Simulation summary

* cubic MoNb₃Sr₄O₁₂ (space group Im3̄m, No. 229): r²SCAN+U ⟨q_Bader⟩(Sr) 1.64 e, ⟨q_Bader⟩(Nb) 2.60 e, ⟨q_Bader⟩(Mo) 2.00 e, ⟨q_Bader⟩(O) -1.36 e
* Y3ZnGa (space group Cmcm): r²SCAN ρλ product along the least favorable axis 58.3 ×10⁻¹⁶ Ω m²
* tetragonal Zn₈Pt (space group I4/mmm, No. 139): r²SCAN (remark: metallic, and in good metals electrons carry most of the heat) bulk-to-shear modulus ratio 3.50, longitudinal wave velocity 4.08 km s⁻¹, shear-wave speed c_s 1.86 km s⁻¹, v_m 2.09 km s⁻¹, Debye characteristic temperature 259 K, amorphous limit of the lattice thermal conductivity 0.75 W m⁻¹ K⁻¹
* orthorhombic Ga₃FeMn₂ (space group Cmce, No. 64): r²SCAN enthalpy of formation -0.19 eV per atom
* CsRbHfCl6 (space group P-31c): r²SCAN+rVV10 ⟨q_Bader⟩(Cs) 0.89 e, ⟨q_Bader⟩(Rb) 0.89 e, ⟨q_Bader⟩(Hf) 2.52 e, ⟨q_Bader⟩(Cl) -0.72 e
* monoclinic C₆H₆N₄S₄ (space group C2/c, No. 15): r²SCAN+rVV10 effective mass m_n* for electrons 2° away from the a axis 1.7 m₀, electron effective mass along [010] 4.9 m₀, effective electron mass at 2° to the ab-plane normal 24 m₀
* orthorhombic AlCrGe (space group F222, No. 22): r²SCAN V/N 14.5 Å^3/atom
* triclinic C₁₀H₂₂PPt (space group P1̄, No. 2): r²SCAN+rVV10 shifted to the HSE06 gap long-wavelength limit of the optical refractive index n_∞ 1.80, electronic part of the relative permittivity (ε_el) 3.23, n at 589 nm 1.84, double refraction at long wavelengths 0.125, birefringence at 589 nm 0.151, Abbe coefficient 23
* monoclinic MnCo₂Na₂O₆ (space group C2/m, No. 12): r²SCAN+U ⟨q_Bader⟩(Na) 0.88 e, ⟨q_Bader⟩(Co) 1.48 e, ⟨q_Bader⟩(Mn) 1.98 e, ⟨q_Bader⟩(O) -1.12 e
* triclinic Cd₂LaCsCl₈ (space group P1̄, No. 2): r²SCAN+rVV10 occupied Cd 4d band center relative to the valence band maximum -6.64 eV, n(Cl 3p) per atom summed over filled states 5.6, occupied Cl 3p band center relative to the valence band maximum -1.32 eV
* Ag3PS3 (space group C2/c): r²SCAN n(Ag 4d) per atom summed over filled states 9.8, occupied Ag 4d band center relative to the valence band maximum -3.50 eV, n(P 3p) per atom summed over filled states 3.0, n(S 3p) per atom summed over filled states 4.7, occupied S 3p band center relative to the valence band maximum -3.34 eV
* hexagonal GaZnCa (space group P6₃/mmc, No. 194): r²SCAN V/N 21.2 Å^3/atom